DFT results

gaseous Au(C2H4), name: (ethylene)gold by ωB97X-D3(BJ) -> central atom–ligand distance d(Au–C) 2.423 Å
gaseous AuMe(PMe3)⁺, doublet, cation of: methyl(trimethylphosphine)gold by ωB97X-D3(BJ) -> central atom–ligand distance d(Au–C) 2.237 Å, Au-P internuclear distance 2.291 Å, θ(C–Au–P) 178 °